Computed values

crystal & symmetry & case & method & remark & result \\
\hline
Nb6AlAs & Pm-3 & - & PET-MAD-S 1.6 (machine-learned potential) & - & G$_{VRH}$ 64.39 GPa; Hill Young's modulus E$_{H}$ 166.9 GPa; C$_{11}$ 239.4 GPa; C$_{12}$ 84.84 GPa; C$_{44}$ 56.97 GPa; Poisson's ratio (Voigt–Reuss–Hill average) 0.296 \\
As2S3 & - & sheet & DFT-PBEsol & - & theoretical band gap E$_{g}$ 1.9 eV \\
Pt$_{4}$GeSi & P$\bar{6}$m2 & under 6 GPa pressure & DFT-PBEsol & - & a 4.132 Å; c 5.887 Å; volumetric mass density 16.80 g/cm3; avg. NN distance r$_{NN}$ 2.520 Å; average first-shell bond length around the Pt site 2.776 Å \\
HfZrO4 & P-4m2 & at 3 GPa & revTPSS & doubtful & reciprocal of the direction-averaged inverse hole effective mass 1.169 m₀ \\